Computed values

When Cl20S24Sn17Te7 (space group P1) is calculated with HSE06 hybrid DFT, the theoretical direct band gap is 0.35 eV.
When the cesium potassium tin oxide Cs3KSnO4 (space group P21/c) is calculated with HSE06 hybrid DFT, the theoretical direct band gap is 4.06 eV.
We ran HSE06 hybrid DFT on the niobium fluoride Nb3F8 (space group P-3m1) and found that its theoretical direct band gap is 1.96 eV.
We ran HSE06 hybrid DFT on W3MoTe8 (space group P63/mmc) and found that its theoretical direct band gap is 1.44 eV, its density ρ is 8.51 g/cm³ and its E_hull (compound itself excluded from the hull) is 22 meV per atom.
We ran r2SCAN meta-GGA on AlOF (space group Cmcm) and found that its theoretical direct band gap is 5.84 eV.
We ran HSE06 hybrid DFT on BaLaAlGeO6 (space group F-43m) and found that its theoretical direct band gap is 4.80 eV, its density ρ is 6.90 g/cm³ and its E_hull (compound itself excluded from the hull) is 128 meV per atom.
When Be4SeTe4Zn (space group R3m) is calculated with HSE06 hybrid DFT, the theoretical direct band gap is 2.78 eV, the theoretical band gap including spin-orbit coupling is 2.48 eV, the density ρ is 5.09 g/cm³ and the E_hull (compound itself excluded from the hull) is 30 meV per atom.
When chalcopyrite MgP2Sn is calculated with HSE06 hybrid DFT, the theoretical direct band gap is 2.15 eV.